BeZnSe2 [Pna2_1, #33]; r2SCAN + spin-orbit coupling; valence split off energy 0.40 eV; valence spin splitting 0.00 meV; conduction spin splitting 0.00 meV